{"compound": "Cs2KGaF6", "space_group": "Fm-3m", "system": "on the lattice of Rb2KGaF6", "method": "DD-r2SCANH", "theoretical minimum direct band gap [eV]": 12.10}
{"compound": "InGa2N3", "space_group": "I-4m2", "system": "+3% uniaxial strain along [001], other dimensions held", "method": "LDA", "theoretical minimum direct band gap [eV]": 0.537}
{"compound": "InGa3NP2As", "space_group": "Pmm2", "system": "+1.5% biaxial strain in the (001) plane", "method": "CAM-B3LYP", "theoretical minimum direct band gap [eV]": 3.221}
{"compound": "Li6NCl3", "space_group": "P-3m1", "method": "PBEsol+D3(BJ)", "theoretical minimum direct band gap [eV]": 2.175}
{"compound": "CuSi2P3", "space_group": "Imm2", "system": "-3% biaxial strain in the (100) plane, other dimensions held", "method": "revPBE0", "theoretical minimum direct band gap [eV]": 0.802}
{"compound": "AlGa3P3As", "space_group": "R3m", "method": "PBEsol", "theoretical minimum direct band gap [eV]": 1.385}
{"compound": "CsRbLiRhBr6", "space_group": "P3m1", "system": "+3% biaxial strain in the (11-20) plane, other dimensions held", "method": "HSE06", "theoretical minimum direct band gap [eV]": 2.956}
{"compound": "Sr2AsI", "space_group": "R-3m", "system": "+3% [1-100] uniaxial strain, lateral dimensions fixed", "method": "HSE06", "theoretical minimum direct band gap [eV]": 2.351, "strain energy [meV atom⁻¹]": 5.651, "stress along the uniaxial loading direction (positive for tension) [GPa]": 1.627}
{"compound": "Cd5SSe3Te", "space_group": "R3m", "system": "[11-20] axis strained uniaxially by +2.4%", "method": "PBE0+SOC", "theoretical minimum direct band gap [eV]": 1.130, "strain energy [meV atom⁻¹]": 2.404, "stress along the uniaxial loading direction (positive for tension) [GPa]": 1.094}
{"compound": "zirconium orthogermanate (ZrGeO4)", "space_group": "I-4m2", "method": "HSE06", "theoretical minimum direct band gap [eV]": 5.194}
{"compound": "ordered AlP0.75As0.25", "space_group": "P-4m2", "system": "+1% biaxial strain parallel to (001)", "method": "HSE06", "theoretical minimum direct band gap [eV]": 2.131, "strain energy [meV atom⁻¹]": 1.682, "mean in-plane stress σ_∥ (positive = tensile) [GPa]": 1.305}
{"compound": "ZnLiNaSe2", "space_group": "P3m1", "method": "DSH", "theoretical minimum direct band gap [eV]": 2.827}